{"compound": "AlGaCu2O4", "space_group": "#51", "method": "DFT (PBEsol)", "remark": "without LO-TO splitting", "highest phonon wavenumber at q = 0 (without LO–TO splitting) [cm^-1]": 770}
{"compound": "InGaK2O4", "space_group": "#10", "method": "DFT (PBEsol)", "mean atomic volume [Å3/atom]": 13.2}
{"compound": "CsCl-type InPd", "system": "(111)-plane biaxial strain: +2%, cell clamped out of plane", "method": "HSE06 hybrid DFT", "DOS within ~0.2 eV of EF [states/eV per atom]": 0.276, "Fermi-surface average of vF [10⁵ m/s]": 12.62, "elastic strain energy [meV per atom]": 12.55, "mean biaxial stress (tension positive) [GPa]": 5.360}
{"compound": "CoBaO2", "space_group": "#63", "method": "MACE-MPA-0 (machine-learned potential)", "remark": "doubtful: it relaxed to a cell whose proportions differ from the given one's by over 8%", "minimum optical phonon frequency ω_min at the Γ point (imaginary modes negative) [cm^-1]": 59.05}
{"compound": "Al2In3SbSe6", "space_group": "#12", "method": "DFT (PBEsol)", "minimum optical phonon frequency ω_min at the Γ point (imaginary modes negative) [cm^-1]": 27.10}
{"compound": "SrMg2P2", "space_group": "I4/mmm", "method": "MACE-MPA-0 (machine-learned potential)", "E_f [eV per atom]": -0.83}
{"compound": "InAsS4", "space_group": "I-4", "method": "DFT (PBEsol)", "minimum optical phonon frequency ω_min at the Γ point (imaginary modes negative) [cm^-1]": 68.21, "mean clamped-ion dielectric constant": 6.423, "static refractive index n(0) averaged over directions": 2.534, "birefringence n∥ − n⊥ relative to the optic axis": 0.093}
{"compound": "NaNCO", "space_group": "R3m", "method": "HSE06+BSE", "binding energy of the lowest Q = 0 exciton [eV]": 2.233, "EX (lowest bright state) [eV]": 4.051, "refractive index at λ = 589 nm from the Bethe–Salpeter equation": 1.606, "expt.": "refractive index = 1.389 (F5_1 type, at 589 nm, in the basal plane)"}